r²SCAN predicts that Cd5TeSe4 (No. 119) has a density ρ of 5.56 g/cm3, a signed distance to the hull of all other phases (positive above) of 9 meV/atom and a crystal binding energy relative to isolated atoms of 2.49 eV/atom. r²SCAN predicts that Pt5Cu6 (P1) has a density ρ of 15.29 g/cm3, a signed distance to the hull of all other phases (positive above) of 45 meV/atom, a crystal binding energy relative to isolated atoms of 4.84 eV/atom and a density of states at the Fermi level of 0.58 per eV per atom. r²SCAN gives Ce2AlGe6 (cerium aluminum germanide) (No. 12) a density ρ of 6.43 g/cm3, a signed distance to the hull of all other phases (positive above) of -2 meV/atom, a crystal binding energy relative to isolated atoms of 4.36 eV/atom and a density of states at the Fermi level of 0.31 per eV per atom. r²SCAN gives Pt32C (P-43m) (no spin) a density ρ of 20.75 g/cm3, a crystal binding energy relative to isolated atoms of 5.69 eV/atom and a density of states at the Fermi level of 1.596 per eV per atom. r²SCAN predicts that LiAcN (lithium actinium nitride) (No. 129) has a density ρ of 5.77 g/cm3, a signed distance to the hull of all other phases (positive above) of 242 meV/atom, a crystal binding energy relative to isolated atoms of 3.94 eV/atom and a density of states at the Fermi level of 0.39 per eV per atom. PBEsol gives Sc3AsTe2 (C2/m) a density ρ of 5.62 g/cm3, a signed distance to the hull of all other phases (positive above) of 41 meV/atom and a density of states at the Fermi level of 0.55 per eV per atom. r²SCAN+rVV10 predicts that Ca3NF3 (Pm-3m) has a density ρ of 2.95 g/cm3, a signed distance to the hull of all other phases (positive above) of 43 meV/atom and a crystal binding energy relative to isolated atoms of 5.13 eV/atom. r²SCAN+rVV10 gives HgCd3Te4 (mercury cadmium telluride) (No. 215) a density ρ of 6.28 g/cm3, a signed distance to the hull of all other phases (positive above) of 4 meV/atom and a crystal binding energy relative to isolated atoms of 2.27 eV/atom.